DFT results

According to r²SCAN, the (001) facet of La2AgIn8 intermetallic (P4/mmm, tetragonal) has a surface formation energy of 0.78 J/m^2.
At the r2SCAN+rVV10 level, the (101) facet of sodium thallium fluoride Na5TlF8 (Immm, orthorhombic) shows an IE (semilocal DFT) of 6.46 eV and an E_vac − E_CBM (semilocal DFT) of 2.40 eV.
According to GGA-PBEsol, the Ti6CN (11-21) surface (P-31c, trigonal) has a surface formation energy of 2.42 J/m^2.
According to r²SCAN, the rubidium zinc tin sulfide Rb2ZnSnS4 (I-4, tetragonal) has a theoretical lowest direct bandgap of 2.43 eV.
At the r2SCAN+D4 level, the zirconium selenide ZrSe5 (Cmcm, orthorhombic) shows an interlayer slip barrier per unit area of 2.61 meV/Å² and a sliding energy barrier (higher value if there are two interlayer gaps) of 2.61 meV/Å².
According to r²SCAN, UIrGe2 (Immm) has a net magnetic moment μ of 0.00 Bohr magnetons per atom.
According to r²SCAN, the zirconium iridium nitride Zr4Ir2N (Fd-3m, cubic) has a mean atomic volume of 17.1 Å^3/atom.
According to r²SCAN, the scandium gallium oxide ScGaO3 (C2/m, monoclinic) has a bulk modulus B of 161 GPa.
According to r²SCAN, La5CuPb3 intermetallic (P6_3/mcm, hexagonal) has a net magnetic moment μ of 0.21 Bohr magnetons per atom.
At the HSE06 level, CaGe2O5 (P-1) shows a theoretical lowest direct bandgap of 4.74 eV.
According to r²SCAN, the sodium aluminum selenide NaAlSe2 (I4/mcm, tetragonal) has a mass per unit volume of 3.73 g/cm³, an E_hull (compound itself excluded from the hull) of 24 meV/atom and a cohesive energy of the solid of 3.64 eV per atom.
At the r²SCAN level, Ti4MoRe5 intermetallic (P4/mmm, tetragonal) shows a mass per unit volume of 13.48 g/cm³, an E_hull (compound itself excluded from the hull) of 34 meV/atom, a cohesive energy of the solid of 6.61 eV per atom and a density of states at the Fermi level of 0.59 per eV per atom.
At the r²SCAN level, the mercury cadmium telluride HgCd2Te3 (Cc, monoclinic) shows a mass per unit volume of 6.33 g/cm³, an E_hull (compound itself excluded from the hull) of 4 meV/atom and a cohesive energy of the solid of 2.01 eV per atom.
At the an optimally tuned hybrid (PBE-based) level, La3SbSe6 (Cmc21) shows a tuned fraction of short-range exact exchange of 34.7 % and a ⟨r²⟩ − ⟨r⟩² of the Wannier function used for tuning of 2.91 Å².
At the r2SCAN+rVV10 level, the (11-1) surface of Cu2Al2Te3Se (C2) shows a surface formation energy of 0.53 J/m^2.
At the r²SCAN level, Ca2PtRhO6 (C2/m) shows a bulk modulus B of 173 GPa.